Task: estimate the PET-OMat-S (machine-learned potential) result for a sheet of Fe2PCl (P4mm) (1 layer) (remark: doubtful: it includes the strain energy of another functional's geometry).
Answer: formation energy -0.2 eV per atom

Q: What does PBE+D3 give for the β-germanium nitride (0001) surface (film 7.7 angstroms in thickness)?
A: The CBM depth below vacuum is 5.3 eV.

Task: estimate the GGA-PBEsol result for a film, in (110) orientation, of iron platinum (~11 Å thick ({100} of the parent cubic lattice), outermost Fe replaced by Mn) (remark: doubtful).
Answer: spin polarisation of the electronic states near the Fermi level -25.57 %

Task: estimate the GGA-PBE result for Mg2Zn (C2/c).
Answer: density of states within about 0.2 eV of the Fermi energy 0.313 states/eV per atom

Task: estimate the GGA-PBE result for AlBN2 (Cm, monoclinic) (remark: doubtful: it includes the strain energy of another functional's geometry).
Answer: formation energy -1.0 eV per atom

Task: estimate the HSE result for Cd_In (site 1 of 6) in In6PAs3Sb2 (P3m1, trigonal) (1 of 18 replaced).
Answer: calculated energy separation between the highest filled and lowest empty states 0.000 eV

Task: estimate the GGA-PBE result for Sn substituting for In in In2PSb (P-4m2) (6.25% Sn).
Answer: a 4.465 Å, unit-cell parameter c 6.311 Å, average nearest-neighbor distance at the 4-coordinate dopant site 2.749 Å and relative change in volume per atom 0.691 %

Q: What does vdW-DF give for a 2D sheet of WSTe (R3m, rhombohedral) (1 ML)?
A: The calculated electronic band gap is 1.4 eV.